BaAg4Sb2 (space group P42/mnm), (1 0 0) surface plane, 8.5 Å thick by WC → E_vac − E_F 4.14 eV
ScAgZn2 (space group Fm-3m), (110) surface, 13.5 Å film by HSE12s → E_vac − E_F 3.92 eV